Simulation summary

Ti₃Zn₂O (space group P4₁32, cubic); DFT-r2SCAN (remark: the magnetic order is undecided); magnetic moment: 0.26 μB/atom
Ag₂CdGeSe₂S₂ (space group C2, monoclinic); r2SCAN+rVV10; bulk modulus K: 54 GPa
GaN (gallium mononitride), Pd in an interstitial position; the study of a defect (r2SCAN, against HSE06's band edges); defect formation enthalpy at mid-gap E_F under the growth conditions most favourable to the defect: 7.41 eV; energy to form the interstitial from its elemental reservoir at a mid-gap Fermi level: 6.37 eV
Ba₂MnO₄ (space group I4/mmm, tetragonal); DFT-r2SCAN; calculated lowest direct bandgap: 0.75 eV; calculated band gap in the presence of spin-orbit coupling: 0.74 eV
TlInTe (space group P3m1, trigonal); r2SCAN+rVV10; G-modulus: 12 GPa; elastic modulus (E): 32 GPa
CoRu₃ (space group P6₃/mmc, hexagonal); DFT-r2SCAN; G-modulus: 155 GPa; elastic modulus (E): 395 GPa
KGdCu₂P₂ (space group P3̄m1, trigonal); DFT-r2SCAN; average volume per atom: 20.2 Å³/atom
Mg₄Cd₂N (space group I4₁/amd, tetragonal); DFT-r2SCAN; ΔH_f: -0.34 eV/atom
DyZnGa(101̄2) surface (space group P6₃/mmc, hexagonal); DFT-r2SCAN; surface energy σ: 1.15 J/m²
Nb₂W₃ (space group I4/mmm, tetragonal); DFT-r2SCAN; density: 14.74 g cm⁻³; decomposition energy ΔE_d (compound minus competing phases): 9 meV atom⁻¹; cohesive energy: 7.40 eV/atom; density of states at the Fermi level: 0.47 per eV per atom
CuGeAsTe (space group R3m, rhombohedral), Cu interstitial; r2SCAN+rVV10 (remark: with one Ge atom pushed out of its site, with the framework broken); binding energy E_b of one inserted Cu atom: -0.74 eV
SrB₂S₄(111) surface (space group P2₁/c, monoclinic); DFT-r2SCAN; surface energy σ: 0.35 J/m²